Simulation summary

[LDA (VWN)] HfSe4Zr [No. 10] (remark: doubtful: it includes the strain energy of another functional's geometry): enthalpy of mixing ΔH_mix from the R-3m end members ZrSe2 and HfSe2 = 0.374 meV/atom